DFT results

NaPuVBr6 (space group #163) was studied in r2SCAN+U, where its occupied Br 4p band center relative to the valence band maximum equals -2.66 eV.

Within r2SCAN+rVV10, Rb3Tl2I5 (space group C2/m) is found to have an occupied I 5p band center relative to the valence band maximum of -1.10 eV.

Within r2SCAN+rVV10, KSbSe2 (space group #2) is found to have an occupied Se 4p band center relative to the valence band maximum of -1.72 eV.

C8H12I2Se (space group #15) was studied in r2SCAN+rVV10, where its occupied I 5p band center relative to the valence band maximum equals -1.77 eV.

Within r2SCAN+rVV10, Cs2KNp3S8 (space group #160) is found to have an occupied Np 5f band center relative to the valence band maximum of -0.98 eV, a number of 3p electrons per sulfur atom in filled states of 4.6 and an occupied S 3p band center relative to the valence band maximum of -2.04 eV.

RbAg3ZrSe4 (space group #215) was studied in r2SCAN+rVV10, where its occupied Se 4p band center relative to the valence band maximum equals -2.33 eV.

Within r2SCAN+U+rVV10, TlCo2Br6 (space group #15) is found to have an occupied Br 4p band center relative to the valence band maximum of -2.45 eV.

C10H8Br2Fe (space group #4) was studied in r2SCAN+rVV10, where its occupied Br 4p band center relative to the valence band maximum equals -3.28 eV.